Simulation summary

compound; space group; functional; lowest optical phonon at the zone centre (negative if imaginary) [cm⁻¹]
MnS2; Pa-3; MACE-MPA-0 (machine-learned potential); 162.8